Calculated properties

monolayer W$_{0.25}$Mo$_{0.75}$S$_{2}$ stacked on monolayer MoSTe
functional: HSE06 with r2SCAN's spin-orbit shift
calculated band gap of MoSTe: 1.49 eV
calculated band gap of W0.25Mo0.75S2: 2.06 eV

monolayer MgAl$_{2}$S$_{4}$ stacked on monolayer MoS$_{2}$
functional: HSE06 with r2SCAN's spin-orbit shift
calculated band gap of MoS$_{2}$: 2.07 eV
calculated band gap of MgAl$_{2}$S$_{4}$: 3.02 eV

PbI2 on PbFI
functional: HSE06 with r2SCAN's spin-orbit shift
calculated band gap of PbFI: 2.77 eV
calculated band gap of PbI$_{2}$: 2.54 eV

monolayer MgI$_{2}$ stacked on monolayer PdSe$_{2}$
functional: HSE06 with r2SCAN's spin-orbit shift
calculated band gap of PdSe$_{2}$: 2.25 eV
calculated band gap of MgI$_{2}$: 4.25 eV

monolayer PbO stacked on monolayer BiOBr
functional: HSE06 with r2SCAN's spin-orbit shift
calculated band gap of BiOBr: 3.08 eV
calculated band gap of PbO: 3.56 eV

monolayer Cu$_{2}$WS$_{4}$ stacked on monolayer BiITe
functional: HSE06 with r2SCAN's spin-orbit shift
calculated band gap of BiITe: 1.17 eV
calculated band gap of Cu$_{2}$WS$_{4}$: 2.48 eV

monolayer PtSeS stacked on monolayer WSeS
functional: HSE06 with r2SCAN's spin-orbit shift
calculated band gap of WSeS: 1.90 eV
calculated band gap of PtSeS: 2.11 eV

monolayer BiTeI stacked on monolayer ZrSeS
functional: HSE06 with r2SCAN's spin-orbit shift
calculated band gap of ZrSeS: 1.38 eV
calculated band gap of BiTeI: 1.17 eV